DFT results

At the MACE-MPA-0 (machine-learned potential) level, GaBP2 (space group R3m, No. 160) shows a shear modulus (Hill average) of 46.07 GPa, a Young's modulus (Hill average) of 119.0 GPa, an elastic constant C11 of 143.5 GPa, an elastic constant C12 of 54.47 GPa, an elastic constant C13 of 64.00 GPa and an elastic constant C33 of 228.6 GPa.